DFT results

PBEsol on HSE06 geometries predicts that Li on Mg's site next to Na on Mg's site in MgO in Fm-3m (charge 0, spin 1, about C2v symmetry, nucleus: Mg with 6 O at 2.07 to 2.15 Å, 2.15 Å from the atom with the most spin, mean of 4 alike) (remark: HSE06, which gave the structure, may spread the hole too far) has an e²qQ/h for ²⁵Mg of 1.47 MHz and a spin density integrated over the atom's Voronoi cell of -0.004 electrons.